Simulation summary

monoclinic Al3GaGeO8 in Cm by GGA-PBEsol => atomic volume 10.3 Å^3/atom
Cd3HgSTe3 in P3m1, -1.5% uniaxial strain along [11-20] by SOGGA11 => min. optical phonon freq. at Γ (imag. as negative) 21.84 cm^-1
C40 Si2Ta by PBEsol+SOC => density of states within about 0.2 eV of the Fermi energy 0.356 states/eV per atom
hexagonal C2Hf4InP in P-6m2 by r2SCAN+SOC => E_form -1.04 eV per atom